[HSE06 on r2SCAN geometries] InGaZnO4 in the amorphous phase, O atom (bonded to 1 Ga and 3 Zn; 2.59 Å from the defect) at an O vacancy (charge +2; the missing O was bonded to 2 Ga and 1 Zn; nearest metals Ga at 1.6 Å, Zn at 1.9 Å, Zn at 2.5 Å, Ga at 2.8 Å and Zn at 3.1 Å) (remark: such values missed their lab check; a learned potential made the glass; includes a lasting rearrangement of the glass): ¹⁷O NMR quadrupolar coupling parameter C_Q = 1.94 MHz
[LAK on r2SCAN geometries] amorphous 4:1:1 indium-gallium-zinc oxide, O atom (neighbours Zn at 2.02 Å (which has 4 O), In at 2.13 Å (5 O), In at 2.23 Å (5 O), In at 2.26 Å (5 O); 2.54 Å from the defect) at interstitial H (charge -1; as H on metal; nearest metals In at 1.8 Å, In at 2.0 Å, In at 2.9 Å, In at 3.0 Å and Ga at 3.0 Å) (remark: such values missed their lab check; a learned potential made the glass; usually not the lowest form at this charge; the sign means little, as η is near 1): ¹⁷O NMR quadrupolar coupling parameter C_Q = 1.51 MHz, asymmetry parameter η of the electric field gradient tensor = 0.92
[LAK on r2SCAN geometries] amorphous In-Ga-O with In:Ga = 1:1, O atom (bonded to 3 In and 1 Ga; 3.53 Å from the defect) at an O vacancy holding one H (charge +1; as H on metal; the missing O was bonded to 1 In and 2 Ga; nearest metals Ga at 1.7 Å, In at 2.2 Å, Ga at 2.8 Å, In at 3.4 Å and Ga at 3.6 Å) (remark: such values missed their lab check; a learned potential made the glass; includes a lasting rearrangement of the glass): ¹⁷O NMR quadrupolar coupling parameter C_Q = -2.13 MHz
[r²SCAN] amorphous 2:1:1 indium-gallium-zinc oxide, O atom (bonded to 2 In and 1 Ga; 2.38 Å from the defect) at an O vacancy (charge +2; the missing O was bonded to 3 In and 1 Zn; nearest metals Zn at 2.1 Å, In at 2.2 Å, In at 2.8 Å, In at 2.9 Å and Ga at 3.1 Å) (remark: such values missed their lab check; a learned potential made the glass; includes a lasting rearrangement of the glass): ¹⁷O NMR quadrupolar coupling parameter C_Q = 5.07 MHz, asymmetry parameter η of the electric field gradient tensor = 0.61
[LAK on r2SCAN geometries] amorphous 1:2:1 indium-gallium-zinc oxide, O atom (bonded to 1 In, 1 Ga and 1 Zn; 3.82 Å from the defect) at interstitial H (charge +1; as a hydroxyl; nearest metals Zn at 2.3 Å, Ga at 2.5 Å, In at 2.7 Å, Zn at 2.8 Å and Ga at 3.0 Å) (remark: such values missed their lab check; a learned potential made the glass; includes a lasting rearrangement of the glass): ¹⁷O NMR quadrupolar coupling parameter C_Q = 4.68 MHz
[HSE06 on r2SCAN geometries] amorphous 2:1:3 indium-gallium-zinc oxide, O atom (bonded to 2 In and 1 Ga; 3.80 Å from the defect) at an O vacancy (charge +2; the missing O was bonded to 1 In, 1 Ga and 2 Zn; nearest metals Zn at 2.1 Å, Zn at 2.2 Å, In at 2.4 Å, Ga at 2.5 Å and In at 3.0 Å) (remark: such values missed their lab check; a learned potential made the glass): ¹⁷O NMR quadrupolar coupling parameter C_Q = 5.31 MHz
[HSE06 on r2SCAN geometries] amorphous In-Ga-O with In:Ga = 3:1, O atom (bonded to 1 In and 2 Ga; 2.80 Å from the defect) at interstitial H (charge -1; as H on metal; nearest metals In at 1.8 Å, In at 2.0 Å, Ga at 2.8 Å, In at 3.0 Å and Ga at 3.1 Å) (remark: such values missed their lab check; a learned potential made the glass; usually not the lowest form at this charge): ¹⁷O NMR quadrupolar coupling parameter C_Q = 5.94 MHz
[r2SCAN with semicore states] amorphous 1:1:2 indium-gallium-zinc oxide, O atom (bonded to 1 In and 3 Zn at 1.94 to 2.22 Å), no defects, quench #1 (remark: such values missed their lab check; a learned potential made the glass): ¹⁷O NMR quadrupolar coupling parameter C_Q = -1.46 MHz
[r²SCAN] amorphous 3:1:2 indium-gallium-zinc oxide, O atom (bonded to 3 In and 1 Zn; 2.37 Å from the defect) at interstitial H (charge +1; as a hydroxyl; nearest metals In at 2.6 Å, In at 2.6 Å, In at 2.7 Å, In at 3.1 Å and In at 3.3 Å) (remark: such values missed their lab check; a learned potential made the glass): ¹⁷O NMR quadrupolar coupling parameter C_Q = -2.52 MHz, asymmetry parameter η of the electric field gradient tensor = 0.31